Computed values

Task: estimate the r2SCAN+U result for the scandium molybdenum oxide ScMoO<sub>4</sub> [No. 60].
Answer: heat of formation -2.79 eV/atom

Task: estimate the r2SCAN+U result for BaNiTiO4 [P-1].
Answer: heat of formation -2.72 eV/atom

Task: estimate the r2SCAN result for ZrFeCo4Al2 [P4/mmm].
Answer: density ρ 7.21 g/cm3, energy above the convex hull of competing phases 59 meV atom⁻¹, crystal binding energy relative to isolated atoms 4.94 eV/atom and DOS at E<sub>F</sub> 0.23 per eV per atom

Q: What does r2SCAN give for InPaO4 [P2/c]?
A: The B<sub>0</sub> is 129 GPa.